According to HSE06-D3(BJ)//r²SCAN+rVV10, the reaction [C6H6N]* + HfCl4 → Cl* + [C6H6N]HfCl3 at a full inhibitor layer of aniline (bound by aniline + NH2* → C6H6N* + NH3; 3.8 per nm²) on aminated (001) surface of monoclinic HfO2 with bridging NH2 and OH densities of 3.8 and 3.8 nm⁻², respectively (1.06 nm² cell) (remark: not checked against measurements; in the adsorbed product the ligand only bridges to the surface; the slab has a lower form) has a reaction energy from the separated reactants to the adsorbed products of -0.49 eV.
According to transition-state theory on r²SCAN+rVV10, tricarbonyl(trimethylenemethane)ruthenium adsorbed on a full inhibitor layer of pinacolborane (bound by HBpin → HBpin*; 2.2 per nm²) on bare TiN(100) slab (1.78 nm² cell, gas at 10 Pa) (remark: not checked against measurements; with estimated vibrations) has a log₁₀ of the equilibrium fractional surface coverage of the undissociated molecule at 250 °C, reactions excluded of -10.5.
According to r²SCAN+rVV10, H2O adsorbed on a full inhibitor layer of C6H6 (bound by C6H6 → C6H5* + ½ H2; 2.7 per nm²) on bare W(110) surface (1.48 nm² cell) (remark: includes a rearrangement of the surface) has a change in the surface-normal dipole moment per cell on adsorption, positive if its positive end is on the vacuum side of 0.02 e Å, a work function change upon adsorption of -0.03 eV, a ZPE correction to the adsorption energy of 0.10 eV and an entropy change upon adsorption within the harmonic approximation, T = 250 °C, p = 1 bar of -160 J/(mol K).
At the r²SCAN+rVV10 level, the reaction RuO4 → RuO3* + O* on bare Ru(10-10) surface (0.92 nm² cell) (remark: this method missed its lab check on barriers; a bond of the adsorbed molecule is much longer than in the gas; a higher saddle may lie on the way; other bonds change too; r2SCAN+rVV10's magnetism here may be an artefact) shows a barrier height measured from the adsorbed state of 0.60 eV.
At the transition-state theory on optB88-vdW//r²SCAN+rVV10 level, the reaction Ru(PhEt)(Et-chd) → Ru(PhEt)* + Et-chd* (Ru(PhEt)(Et-chd) = (1-ethyl-1,4-cyclohexadiene)(ethylbenzene)ruthenium) at a full inhibitor layer of pyridine (bound by pyridine → C5H4N* + ½ H2; 4.7 per nm²), less one molecule per cell, on bare Cu(111) surface (1.48 nm² cell, gas at 10 Pa) (remark: not checked against measurements; a higher saddle may lie on the way; a spectator ligand has slipped on or left its metal; from a constrained structure, not a true saddle; the inhibitors move aside, over an unknown barrier; with estimated vibrations) shows a log10 of the forward rate constant from the adsorbed state (s⁻¹) at 250 °C of -16.7.
According to transition-state theory on r²SCAN+rVV10, the reaction O-H* + Co(iPr-amd)2 → O-Co(iPr-amd)* + HiPr-amd (Co(iPr-amd)2 = bis(N,N'-diisopropylacetamidinato)cobalt) on methylated a-SiO2 representing SiOCH, with surface densities of 2.8 nm⁻² for Si-CH3 and 1.4 nm⁻² for OH (1.45 nm² cell, gas at 10 Pa) (remark: this method missed its lab check on sticking probabilities; one patch of a glass that a learned potential made; the slab may have a lower form) has a log10 of the net rate per site in s⁻¹ at 150 °C, for this reaction in the absence of competing ones of 4.1, a log10 of the net rate per site in s⁻¹ at 250 °C, for this reaction in the absence of competing ones of 3.7, a log10 of the net rate per site in s⁻¹ at 350 °C, for this reaction in the absence of competing ones of 2.5 and a log10 of the net rate per site in s⁻¹ at 450 °C, for this reaction in the absence of competing ones of 1.6.